Calculated properties

- tungsten cluster (4 atoms) on SiO₂ (α-cristobalite, (101) surface, 4.9 Si-CH₃ per nm²), unreacted with the surface: DFT-PBEsol (remark: the same calculation in r2SCAN+rVV10 missed its lab check; a lower flat form between the capping groups may have been missed; the flat form isn't level) energy of the heaped or upright form less the flat-lying form -0.75 eV
- wurtzite GaN doped with Sc (50% of all cation sites), with the dopants filling adjacent c-planes in sequence, stress: 0, cell: Ga₂₄Sc₂₄N₄₈, polarization reversal path: lowest found without constraints, formula units switched: 48: DFT (LDA) (remark: not checked against measurements) activation barrier for ferroelectric switching 74.6 meV per formula unit
- CH₄(ads) on Al₃Ta(110) with Al termination: rev-vdW-DF2 (remark: this method missed its lab check) adsorbate binding energy (negative = attractive) -0.13 eV
- monoclinic HfO2 in P21/c, interstitial Ni, charge +3, spin 1/2, about C1 symmetry, nucleus: Ni with 4 O at 1.83 Å and 2 Hf at 2.56 to 2.61 Å, part of the defect and with the most spin: DFT-HSE06 Voronoi atomic spin population ρ 0.960 electrons, s-orbital spin population in the atom's PAW sphere 0.025 electrons, spin-up minus spin-down p occupation in the atom's PAW sphere 0.005 electrons, d-orbital spin population in the atom's PAW sphere 0.904 electrons
- otherwise hydrogen-covered silicon (001)-(2×1) surface with SB steps in the rebonded configuration, reaction SiH3CH3(g) → SiH3* + CH3* (dissociative adsorption) at two neighbouring rebonded atoms at a step's foot (bare Si and bare Si), 4.73 nm² simulation cell: transition-state theory on r2SCAN+rVV10 (remark: this method missed its lab check on barriers) log10 k_ads→TS (k in s⁻¹) at 800 °C 6.3
- bare ruthenium(0001), reaction Ru(EtCp)2 → C14H17Ru* + H* (by C-H scission; Ru(EtCp)2 = bis(ethylcyclopentadienyl)ruthenium) at a full inhibitor layer of trichloro(propyl)silane (bound by Si(nPr)Cl3 → SiC3H7Cl* + 2 Cl*; 1.3 per nm²), less one molecule per cell,, 1.57 nm² periodic slab model: optB88-vdW//r2SCAN+rVV10 (remark: not checked against measurements) E_TS relative to the separated reactants -1.90 eV, activation energy E_a referenced to the adsorbed state 0.49 eV, ΔE_TS, inhibited minus uninhibited surface, each at its best site -0.23 eV, reaction energy from the separated reactants to the adsorbed products -2.63 eV
- wurtzite Al₀.₆₇Sc₀.₃₃N carrying Ti on the cation sublattice at 2.08% site occupancy and C on the anion sublattice at 2.08% site occupancy, zero stress, one Al₃₁Sc₁₆TiCN₄₇ SQS supercell, coherent switching path through the planar layered-hexagonal structure: DFT-r2SCAN (remark: the same calculation in r2SCAN+rVV10 missed its lab check; real films switch at far lower fields) intrinsic coercive field from max. dE/dP along the path, forward switching 13.0 MV/cm, intrinsic coercive field for backward switching, from the steepest slope of the energy path 12.6 MV/cm
- pseudomorphic Zr on a WS₂ monolayer, 3 ML: r2SCAN+rVV10 WF 4.16 eV, nearest-neighbor distance from the first layer to substrate S 2.60 Å, magnitude of the topmost atomic layer's Hirshfeld magnetic moment per atom (spin only) 0.83 Bohr magnetons, d-band centre of the outermost atomic layer, referenced to the Fermi energy 1.47 eV
- 2H-aluminum nitride, substitutional C impurity at the Al site, charge +1, C3v symmetry, atom: the defect's C, with 4 N as neighbours: DFT-r2SCAN on-site IFC along the stiffest principal axis (rest of the lattice fixed) 23.3 eV/Å², on-site force constant along the intermediate principal axis (all other atoms fixed) 21.8 eV/Å², minimum principal value of the onsite force-constant tensor Φ_ii (all other atoms clamped) 21.8 eV/Å²
- rutile TiO₂ with 2 Ga_Ti and 1 V_O per 8-f.u. cell, single-domain epitaxial (110) film at 0 K, biaxial strain of -2%, fixed cell, most stable of the arrangements tested, Cm phase, ideal rutile frame with a ≤ b: DFT (LDA) (remark: the same calculation in r2SCAN+rVV10 missed its lab check; for one orientation of the dopants; the cell is polar, so this may be a frozen ferroelectric's response; undoped rutile TiO2 comes out much too soft) directionally averaged static relative permittivity ε_r 67.9, out-of-plane ε(0) 129, total (electronic + ionic) dielectric constant along a 84.2, b-axis static dielectric constant 84.2, static dielectric tensor component ε_cc 35.4
- polar orthorhombic (Pca21) ZrO2 with Ti on 18.8% of the cation sites, stress-free, one quasi-random Zr26Ti6O64 cell, single domain, axis 1 the long one and 3 along the polarization as counted from fluorite: r2SCAN+rVV10 (remark: not checked against measurements; uncertain, as one strain is very soft; functionals disagree widely) 33 component of the piezoelectric strain tensor d -10.5 pm/V
- hexagonal AgScGe in P-62m, hexagonal, crystal structure from r2SCAN: LAK + Boltzmann transport with a constant mean free path (remark: not checked against measurements) three-axis average of the transverse orbital MR at a field-mean free path product of 100 T nm 3.0 %, three-axis average of the transverse orbital MR at a field-mean free path product of 1000 T nm 120 %, three-axis-averaged longitudinal orbital magnetoresistance at Bλ = 100 T·nm 1.0 %, three-axis-averaged longitudinal orbital magnetoresistance at Bλ = 1000 T·nm 22 %
- hydrogenated amorphous silicon carbonitride (a-SiCN:H, 39 at.% H, Si₃₆N₂₂C₂₈H₅₄ cell), reaction Si-CH3 + NH3 → Si-NH2 + CH4 of one molecule with one Si-CH3 bond, one bond selected for low E_product, r = 1.85 Å, θ(Si–C–X) = 108°/110°/114°, nearest neighbors of attacked Si: 2 N and 2 C, of leaving C: 3 H and 1 Si: r2SCAN+rVV10 (remark: not checked against measurements; the glass is a bond-switching model) initial-state energy (molecule next to the bond) referenced to the free gas and the bare glass -0.33 eV
- gas-phase reaction SnEt4 + HF → SnEt3F + C2H6: PBE0-D3(BJ) (remark: not checked against measurements) molar enthalpy of reaction, Δ_rH_m, at 298 K -98.7 kJ/mol, ΔS(298 K, 1 bar) for the reaction 18 J/(mol K)
- wurtzite CoO(0001) with 5.7 bridging OH per nm² (a model of native cobalt oxide), reaction [C2H3O2]* + MoO2Cl2 → Cl* + [C2H3O2]MoO2Cl* at a full inhibitor layer of acetic acid (bound by AcOH + OH* → C2H3O2* + H2O; 5.7 per nm²), less one molecule per cell,, surface cell area 1.40 nm², p = 10 Pa: transition-state theory on r2SCAN+rVV10 (remark: not checked against measurements; from a constrained structure, not a true saddle; with estimated vibrations) log10 A (s⁻¹), reaction from the adsorbed state, 400 °C 13.2, decadic logarithm of the rate coefficient in s⁻¹ for reaction out of the adsorbed state at 400 °C 3.5
- sinoite (disilicon dinitride oxide), substitutional Cr impurity at the Si site: DFT-HSE06 (remark: this method missed its lab check on levels) zero-phonon energy for hole capture at a centre of charge -1 3.31 eV, Franck–Condon relaxation energy on hole trapping by the -1 charge state 1.17 eV, mean energy of the phonons coupled to hole capture by a centre of charge -1 91 meV, lower bound to the Huang-Rhys S factor for hole capture at a centre in charge state -1 12.9, ΔE_b (classical, nonradiative hole capture, q = -1) 0.97 eV, emission maximum assuming radiative hole capture by a center of charge -1 2.13 eV
- gaseous Pt(cod)⁺, doublet, cation of: (1,5-cyclooctadiene)platinum: ωB97X-D3(BJ) minimum Pt–C distance between central atom and ligand 2.165 Å, max. central atom-ligand distance d(Pt-C) 2.182 Å
- NbH3Cp adsorbed on Si-terminated NbSi2(10-12): rev-vdW-DF2 (remark: the surface itself rearranges) nearest-neighbour Nb_ads–Si_surf distance 2.52 Å, minimum Nb-Nb bond length between adsorbate and surface 3.01 Å, nearest-neighbour H_ads–Si_surf distance 1.84 Å, nearest-neighbour H_ads–Nb_surf distance 1.98 Å, max. Nb-C bond length (adsorbate) 2.41 Å, d_max(C-C) within the adsorbate 1.43 Å
- amorphous gallium-zinc oxide (1:1 Ga:Zn), O atom (bonded to 2 Ga and 1 Zn; 2.71 Å from the defect) at an O vacancy holding one H (charge +1; as H on metal; the missing O was bonded to 2 Ga and 2 Zn; nearest metals Zn at 1.6 Å, Zn at 1.9 Å, Ga at 3.1 Å, Zn at 3.1 Å and Ga at 3.2 Å): DFT-r2SCAN (remark: such values missed their lab check; a learned potential made the glass; includes a lasting rearrangement of the glass) C_Q(¹⁷O) 5.52 MHz, EFG asymmetry parameter η 0.32
- tetragonal (P42/nmc) ZrO2 with In on 6.25% of the cation sites and Nb on 6.25% of the cation sites, stress-free, one quasi-random Zr28In2Nb2O64 cell: DFT-HSE06 (remark: not checked against measurements) calculated electronic band gap (counting any defect levels) 4.97 eV
- electron ionization of gaseous MgF(OH) with neutral loss of MgF to leave OH⁺ and 2 free electrons: B2GP-PLYP-D3(BJ)//ωB97X-D3(BJ) (remark: not checked against measurements) minimum energy thermochemically required for the reaction at 0 K 17.52 eV
- Mo(110), with half a layer of O in threefold hollows (2×1), C atom (in C3H7Cl2Si; bonded to 2 H and 2 C) of reacted Si(nPr)Cl3 (split into C3H7Cl2Si (on O) and Cl (on Mo)), coverage 0.89 per nm²: r2SCAN ΔSCF on r2SCAN+rVV10 geometries (remark: not checked against measurements; other products may be lower) core-level C 1s binding-energy shift (relative to C bonded to 2 H and 2 C in gaseous Si(nPr)Cl3, after adding the adsorbate-free surface's work function) -1.29 eV, initial-state part of the C 1s shift (relative to C bonded to 2 H and 2 C in gaseous Si(nPr)Cl3, after adding the adsorbate-free surface's work function) 0.63 eV, final-state (screening) part of the C 1s shift (relative to C bonded to 2 H and 2 C in gaseous Si(nPr)Cl3, after adding the adsorbate-free surface's work function) -1.92 eV
- monoclinic IGZO in P2/m, monoclinic, Ga on the Zn site neighboring a substitutional N impurity at the O site, Ga and Zn ordered in rows, charge +1, spin 1/2, on the O site with 2 Ga and 2 Zn at a mean 2.03 Å, about Cs symmetry, nucleus: In with 6 O at 2.14 to 2.22 Å, 3.22 Å from the atom with the most spin: PBEsol on HSE06 geometries e²Qq/h of ¹¹⁵In 133 MHz, Voronoi atomic spin population ρ -0.001 electrons
- gaseous CH3Br: PBE0-D3(BJ) carbon-hydrogen bond length 1.08 Å, carbon-bromine bond length 1.93 Å
- amorphous In-Ga-Zn oxide (In:Ga:Zn = 1:1:4), In atom (bonded to 5 O; 3.76 Å from the defect) at an O vacancy holding one H (charge -1; as H on metal; the missing O was bonded to 1 Ga and 2 Zn; nearest metals Zn at 1.6 Å, Zn at 1.7 Å, Zn at 2.1 Å, Zn at 2.2 Å and Zn at 3.3 Å): DFT-r2SCAN (remark: not checked against measurements; a learned potential made the glass; it may ionize in a larger cell; metals trap two of the electrons, and in HSE06 such forms are almost never as stable as charge +1; includes a lasting rearrangement of the glass; without the cell's charged background, about 0.2 eV higher per unit of positive charge; with the core hole its sign may differ) In 1s binding energy shift in the initial-state approximation, relative to the In mean in the pristine film 0.06 eV, initial-state indium 1s core-electron binding energy minus that of the same atom without the defect 0.01 eV
- surface reaction AlH₃_ads → AlH₂_ads + H_ads on IrAl(110), Al/Ir termination: RPBE//rev-vdW-DF2 (remark: a bond is so stretched that an adsorbate may be little more than its pieces) activation barrier relative to the adsorbed reactant 0.12 eV
- N occupying the oxygen site in a-Ga₂O₃, O site, pre-defect bonds to Ga of 1.83/1.90/1.93 Å, E_F = E_C, vs. ½N₂ and ½O₂: DFT-HSE06 (remark: a learned potential made the glass; not checked against measurements, and a related check on crystals missed; one site in one model) E_form, charge state +1 6.28 eV, E_form, charge state -1 3.20 eV
- originally bare rutile-type TiO₂(110) slab with 2.6 O nm⁻² removed and 2 F added in place of each, reaction O(surface) + F2(g) → 2 F(surface) + 1/2 O2(g), in-plane supercell area: 1.15 nm2: r2SCAN+rVV10 (remark: not checked against measurements; sensitive to the slab's thickness) coverage-averaged reaction energy, 0 → this coverage -5.00 eV
- wurtzite GaN with Mg on 4.17% of the cation sites and Si on 4.17% of the cation sites, stress-free, one quasi-random Ga44Mg2Si2N48 cell: DFT-HSE06 (remark: this method missed its lab check) calculated electronic band gap (counting any defect levels) 3.27 eV
- Cu3Au-type Ir₃Ti, orientation-averaged, single crystal, diffuse surface scattering (p = 0): PBEsol + a Boltzmann size-effect model (remark: not checked against measurements; its bulk resistivity comes from a calculation that missed its lab check) thin-film resistivity at 295 K and 5 nm thickness 19.1 micro-ohm cm, thin-film resistivity at 295 K and 10 nm thickness 15.2 micro-ohm cm, thin-film resistivity at 295 K and 20 nm thickness 13.2 micro-ohm cm, thin-film resistivity at 295 K and 50 nm thickness 12.0 micro-ohm cm
- CF₂O* → CF₂* + O* on Ir(111): r2SCAN+rVV10//rev-vdW-DF2 (remark: the same calculation in rev-vdW-DF2 missed its lab check) activation barrier relative to the adsorbed reactant 0.85 eV, E_TS relative to the gas-phase reactant 0.08 eV
- amorphous Al2O3 with 7.2 OH per nm², surface Al atom (bonded to 5 O, and to O of the adsorbate; 2.0 Å below the adsorbate-free surface's top heavy atom) beside intact adsorbed RuCpEt(CO)2, coverage 0.90 per nm²: PBEsol ΔSCF on r2SCAN+rVV10 geometries (remark: its lab check passed, but had no case like this; one small patch, and a learned potential made the glass; the surface is metastable, as it has a lower form; its calibration, in a metal, may not carry over) Al 2p3/2 core-electron binding energy (CEBE) from the adsorbate-free substrate's vacuum level on a scale anchored to one measured line 79.73 eV